Computed values

compound & system & method & remark & result \\
\hline
Cu$_2$O(100) with a bridging OH density of 5.6 nm⁻², as a model of the native oxide on Cu & reaction [C4H9S]* + Ru(EtCp)2 → EtCp* + [C4H9S]Ru(EtCp) (Ru(EtCp)2 = bis(ethylcyclopentadienyl)ruthenium) at a full inhibitor layer of butanethiol (bound by BuSH + OH* → C4H9S* + H2O; 5.6 per nm²), 1.43 nm² cell & rev-vdW-DF2//r2SCAN+rVV10 & not checked against measurements; a surface atom is drawn up, over an unknown barrier; an inhibitor lifts off the surface, over an unknown barrier; from a constrained structure, not a true saddle & transition-state energy (relative to the separated reactants) 5.67 eV \\
amorphous Si3N4 with 4.3 NH2 and 4.3 NH per nm² & reaction Ru(tmm)(CO)3 → Ru(tmm)(CO)2* + CO (Ru(tmm)(CO)3 = tricarbonyl(trimethylenemethane)ruthenium) at a full inhibitor layer of CF3COOH (bound by CF3COOH + NH2* → C2O2F3* + NH3; 3.4 per nm²), 1.16 nm² cell & HSE06-D3(BJ)//r2SCAN+rVV10 & not checked against measurements; its edge-sharing tetrahedra may be unusually reactive; one patch of a glass that a learned potential made; the slab has a lower form & transition-state energy (relative to the separated reactants) 1.98 eV; activation barrier (from the adsorbed state) 2.42 eV; shift of the transition-state energy by the inhibitor (inhibited less uninhibited surface, each at its best site) 1.14 eV; reaction energy (from the separated reactants to the adsorbed products) 1.65 eV; reaction energy (from the separated reactants to the separated products) 1.77 eV \\
clean W(110) & reaction MoCl5 → MoCl4* + Cl* at a full inhibitor layer of 1-hexene (bound by BuCHCH2 → C6H11* + ½ H2; 3.4 per nm²), less one molecule per cell,, 1.48 nm² cell & r2SCAN+rVV10 & not checked against measurements; an unconfirmed saddle; the inhibitors move aside, over an unknown barrier & transition-state energy (relative to the separated reactants) -2.63 eV; activation barrier (from the adsorbed state) 0.09 eV; shift of the transition-state energy by the inhibitor (inhibited less uninhibited surface, each at its best site) 4.13 eV \\
amorphous Si2N2O & reaction Si-N + NH3 → Si-NH2 + H-N of one molecule with one Si-N bond, mean over 3 typical bonds & r2SCAN+rVV10 & barely checked against measurements; a learned potential made the glass; probably about 0.2 eV too low, to judge by coupled cluster on molecules; at some sites the attacked bond doesn't fully break; at some sites a higher saddle may lie on the way & transition-state energy (relative to the free gas and the empty glass) 2.70 eV \\
pristine TiN(100) & reaction Mo(PhEt)2 → Mo(PhEt)* + PhEt* (Mo(PhEt)2 = bis(ethylbenzene)molybdenum) at a full inhibitor layer of butanal (bound by butanal → C4H7O* + ½ H2; 5.6 per nm²), less one molecule per cell,, 1.78 nm² cell & rev-vdW-DF2//r2SCAN+rVV10 & not checked against measurements; from a constrained structure, not a true saddle & transition-state energy (relative to the separated reactants) 7.77 eV; activation barrier (from the adsorbed state) 8.54 eV; shift of the transition-state energy by the inhibitor (inhibited less uninhibited surface, each at its best site) 7.56 eV \\
a-Ta$_2$O$_5$ with an OH site density of 4.7 sites/nm² & reaction [C2H5O]* + Ru(tmm)(CO)3 → [C2H5O]Ru(tmm)(CO)2* + CO (Ru(tmm)(CO)3 = tricarbonyl(trimethylenemethane)ruthenium) at a full inhibitor layer of ethanol (bound by EtOH + OH* → C2H5O* + H2O; 4.7 per nm²), 1.27 nm² cell & HSE06-D3(BJ)//r2SCAN+rVV10 & not checked against measurements; from a constrained structure, not a true saddle; one patch of a glass that a learned potential made; the slab has a lower form; the true top may be higher & transition-state energy (relative to the separated reactants) 1.71 eV; activation barrier (from the adsorbed state) 2.26 eV \\
clean Ru(0001) & reaction Hf(NMe2)4 → C8H23HfN4* + H* (by C-H scission; Hf(NMe2)4 = tetrakis(dimethylamido)hafnium) at a full inhibitor layer of isopropanol (bound by iPrOH → C3H7O* + ½ H2; 3.8 per nm²), less one molecule per cell,, 1.57 nm² cell & optB88-vdW//r2SCAN+rVV10 & not checked against measurements; the inhibitors move aside, over an unknown barrier & transition-state energy (relative to the separated reactants) -0.44 eV; activation barrier (from the adsorbed state) 0.02 eV; shift of the transition-state energy by the inhibitor (inhibited less uninhibited surface, each at its best site) 2.29 eV \\
clean Cu(111) & reaction RuO4 → RuO3* + O* at a full inhibitor layer of acetylacetone (enol) (bound by Hacac → C5H7O2* + ½ H2; 2.7 per nm²), 1.48 nm² cell & optB88-vdW//r2SCAN+rVV10 & not checked against measurements; the inhibitors move aside, over an unknown barrier & transition-state energy (relative to the separated reactants) -2.44 eV; activation barrier (from the adsorbed state) 0.71 eV; shift of the transition-state energy by the inhibitor (inhibited less uninhibited surface, each at its best site) -0.54 eV; reaction energy (from the separated reactants to the adsorbed products) -2.55 eV \\
a-Al$_2$O$_3$ with an OH site density of 7.2 sites/nm² & reaction [C4H10O3P]* + Mo(PhEt)2 → [C4H10O3P]Mo(PhEt)* + PhEt (Mo(PhEt)2 = bis(ethylbenzene)molybdenum) at a full inhibitor layer of butylphosphonic acid (bound by BuPO3H2 + OH* → PC4H10O3* + H2O; 5.4 per nm²), less one molecule per cell,, 1.11 nm² cell & r2SCAN+rVV10 & not checked against measurements; from a constrained structure, not a true saddle; one patch of a glass that a learned potential made; the products lie above the transition state; the reference layer relaxed to a lower form; the slab has a lower form & transition-state energy (relative to the separated reactants) 1.65 eV \\
methylated amorphous SiO$_2$ with 2.8 Si-CH$_3$/nm² and 1.4 OH/nm² (model of SiOCH) & reaction [C4H9O3P]H* + RuO4 → [C4H9O3P]ORuO2(OH)* at a full inhibitor layer of butylphosphonic acid (bound by BuPO3H2 + OH* → PC4H10O3* + H2O; 0.7 per nm²), 1.45 nm² cell & r2SCAN+rVV10 & not checked against measurements; one patch of a glass that a learned potential made; the slab may have a lower form & transition-state energy (relative to the separated reactants) 0.62 eV; activation barrier (from the adsorbed state) 1.05 eV; reaction energy (from the separated reactants to the adsorbed products) -1.52 eV \\
clean Mo(110) & reaction MoCp2H2 → MoH(C5H5)2* + H* (MoCp2H2 = bis(cyclopentadienyl)dihydridomolybdenum) at a full inhibitor layer of acetylacetone (enol) (bound by Hacac → C5H7O2* + ½ H2; 3.3 per nm²), 1.54 nm² cell & rev-vdW-DF2//r2SCAN+rVV10 & not checked against measurements; a structure isn't fully relaxed; the top may be a constrained point on the way into the layer & transition-state energy (relative to the separated reactants) 5.53 eV; shift of the transition-state energy by the inhibitor (inhibited less uninhibited surface, each at its best site) 8.44 eV \\
organosilicate glass (SiCOH) with CH3/Si = 1 (Si$_{22}$C$_{22}$O$_{33}$H$_{66}$ model) & reaction Si-O + HBr → Si-Br + H-O of one molecule with one Si-O bond, at one 1.63 Å bond picked as typical, with the attacked Si bonded to 3 O and 1 C, and the leaving O to 2 Si at an angle of 130° to the bond & r2SCAN on r2SCAN+rVV10 geometries & barely checked against measurements; the glass is a bond-switching model; probably about 0.2 eV too low, to judge by coupled cluster on molecules & transition-state energy (relative to the free gas and the empty glass) 1.46 eV; activation barrier (from the molecule's lowest state beside the bond) 1.49 eV \\
hydrogenated amorphous SiC with 42 atomic percent hydrogen (simulated as Si$_{40}$C$_{44}$H$_{60}$) & reaction Si-Si + H2 → Si-H + H-Si of one molecule with one Si-Si bond, at one 2.4 Å bond picked for a low transition state, with the attacked Si bonded to 3 C and 1 Si, and the leaving Si to 3 C and 1 Si at angles of 96°, 101° and 118° to the bond & r2SCAN on r2SCAN+rVV10 geometries & barely checked against measurements; the glass is a bond-switching model; other bonds change too; probably about 0.2 eV too low, to judge by coupled cluster on molecules; the highest of 2 saddles & transition-state energy (relative to the free gas and the empty glass) 2.07 eV; activation barrier (from the molecule's lowest state beside the bond) 2.09 eV \\
amorphous TiO2 with 4.1 OH per nm² & reaction O-H* + Ru(tmm)(CO)3 → O-Ru(CO)3(tmm·H)* (Ru(tmm)(CO)3 = tricarbonyl(trimethylenemethane)ruthenium) at a full inhibitor layer of aniline (bound by aniline + OH* → C6H6N* + H2O; 2.7 per nm²), less one molecule per cell,, 1.46 nm² cell & optB88-vdW//r2SCAN+rVV10 & not checked against measurements; an unconfirmed saddle; one patch of a glass that a learned potential made & transition-state energy (relative to the separated reactants) 0.15 eV; activation barrier (from the adsorbed state) 1.06 eV; shift of the transition-state energy by the inhibitor (inhibited less uninhibited surface, each at its best site) 0.05 eV \\
amorphous hydrogenated silicon carbonitride (a-SiCN:H) containing 39 at.% hydrogen (Si$_{36}$N$_{22}$C$_{28}$H$_{54}$ model) & reaction Si-C + CH3OH → Si-OCH3 + H-C of one molecule with one Si-C bond, at one 1.87 Å bond picked as typical, with the attacked Si bonded to 1 N and 3 C, and the leaving C to 2 H and 2 Si at angles of 105°, 113° and 117° to the bond & r2SCAN+rVV10 & barely checked against measurements; the glass is a bond-switching model; probably about 0.2 eV too low, to judge by coupled cluster on molecules & transition-state energy (relative to the free gas and the empty glass) 2.35 eV; activation barrier (from the molecule's lowest state beside the bond) 2.88 eV \\
SiOCN (amorphous, 11 at% H, model formula Si$_{40}$O$_{40}$N$_{18}$C$_{10}$H$_{14}$) & reaction Si-O + H2O → Si-OH + H-O of one molecule with one Si-O bond, at one 1.63 Å bond picked as typical, with the attacked Si bonded to 2 O, 1 N and 1 C, and the leaving O to 2 Si at an angle of 126° to the bond & rev-vdW-DF2 on r2SCAN+rVV10 geometries & barely checked against measurements; the glass is a bond-switching model; probably about 0.2 eV too low, to judge by coupled cluster on molecules; the attacked bond doesn't fully break & transition-state energy (relative to the free gas and the empty glass) 1.32 eV; activation barrier (from the molecule's lowest state beside the bond) 2.05 eV \\
borophosphosilicate glass with three B and two P to 14 Si (modelled as Si28B6P4O75) & reaction P-O + H2O → P-OH + H-O of one molecule with one P-O bond, at one 1.57 Å bond picked as typical, with the attacked P bonded to 4 O, and the leaving O to 1 P and 1 Si at an angle of 127° to the bond & r2SCAN+rVV10 & barely checked against measurements; the glass is a bond-switching model; other bonds change too; probably about 0.2 eV too low, to judge by coupled cluster on molecules; the highest of 3 saddles; the H passes by way of another atom; a higher saddle may lie on the way & transition-state energy (relative to the free gas and the empty glass) 1.21 eV \\
amorphous InGaZnO4 with 6.9 OH per nm² & reaction O-H* + Ru(tmm)(CO)3 → O-Ru(CO)3(tmm·H)* (Ru(tmm)(CO)3 = tricarbonyl(trimethylenemethane)ruthenium) at a full inhibitor layer of (dimethylamino)trimethylsilane (bound by SiMe3(NMe2) + H* → SiC3H9* + C2H7N; 3.4 per nm²), 1.16 nm² cell & optB88-vdW//r2SCAN+rVV10 & not checked against measurements; a surface atom is drawn up, over an unknown barrier; from a constrained structure, not a true saddle; one patch of a glass that a learned potential made; the slab has a lower form & transition-state energy (relative to the separated reactants) 2.67 eV; activation barrier (from the adsorbed state) 3.23 eV; shift of the transition-state energy by the inhibitor (inhibited less uninhibited surface, each at its best site) 2.52 eV \\
fluorosilicate glass (SiOF) with 7% F (modelled as Si36F8O68) & reaction Si-F + HF → Si-F + HF of one molecule with one Si-F bond, at one 1.58 Å bond picked as typical, with the attacked Si bonded to F at 1.58, O at 1.60, O at 1.61 and O at 1.61 Å, and the leaving F to 1 Si & r2SCAN+rVV10 & barely checked against measurements; the glass is a bond-switching model; probably about 0.2 eV too low, to judge by coupled cluster on molecules & transition-state energy (relative to the free gas and the empty glass) 1.10 eV; activation barrier (from the molecule's lowest state beside the bond) 1.53 eV \\
a-HfO$_2$ with an OH site density of 6.7 sites/nm² & reaction [C4H9N]H* + Hf(NMe2)4 → [C4H9N]Hf(NMe2)3* + HNMe2 (Hf(NMe2)4 = tetrakis(dimethylamido)hafnium) at a full inhibitor layer of butylamine (bound by BuNH2 + OH* → C4H10N* + H2O; 4.2 per nm²), 1.19 nm² cell & HSE06-D3(BJ)//r2SCAN+rVV10 & not checked against measurements; one patch of a glass that a learned potential made & transition-state energy (relative to the separated reactants) 1.77 eV; activation barrier (from the adsorbed state) 2.55 eV; reaction energy (from the separated reactants to the adsorbed products) 0.73 eV; reaction energy (from the separated reactants to the separated products) 0.36 eV \\
Si$_{30}$C$_{10}$O$_{55}$H$_{30}$ model of organosilicate glass (SiCOH) with a methyl-to-silicon ratio of 1:3 & reaction Si-O + HCl → Si-Cl + H-O of one molecule with one Si-O bond, at one 1.63 Å bond picked for a low product, with the attacked Si bonded to 3 O and 1 C, and the leaving O to 2 Si at an angle of 151° to the bond & r2SCAN on r2SCAN+rVV10 geometries & barely checked against measurements; the glass is a bond-switching model; probably about 0.2 eV too low, to judge by coupled cluster on molecules & transition-state energy (relative to the free gas and the empty glass) 1.31 eV; activation barrier (from the molecule's lowest state beside the bond) 1.17 eV \\
Si(100)-(2×1), with one OH and one H on each dimer, and every OH on the same side of the row & reaction O-H* + MoO2Cl2 → O-MoO2Cl* + HCl at a full inhibitor layer of (dimethylamino)trimethylsilane (bound by SiMe3(NMe2) + H* → SiC3H9* + C2H7N; 3.4 per nm²), less one molecule per cell,, 1.18 nm² cell & rev-vdW-DF2//r2SCAN+rVV10 & not checked against measurements; an unconfirmed saddle & transition-state energy (relative to the separated reactants) 0.17 eV; activation barrier (from the adsorbed state) 0.83 eV; shift of the transition-state energy by the inhibitor (inhibited less uninhibited surface, each at its best site) 0.31 eV \\
hydroxylated ZrO$_2$($\bar{1}$11) in the monoclinic phase, with 4.5 bridging OH/nm² & reaction [C6H5N]H* + Ru(EtCp)2 → [C6H5N]Ru(EtCp)* + EtCpH (Ru(EtCp)2 = bis(ethylcyclopentadienyl)ruthenium) at a full inhibitor layer of aniline (bound by aniline + OH* → C6H6N* + H2O; 2.3 per nm²), less one molecule per cell,, 1.33 nm² cell & ωB97M-V//r2SCAN+rVV10 & not checked against measurements & transition-state energy (relative to the separated reactants) 2.15 eV; activation barrier (from the adsorbed state) 3.53 eV; reaction energy (from the separated reactants to the adsorbed products) 1.40 eV; reaction energy (from the separated reactants to the separated products) 1.09 eV \\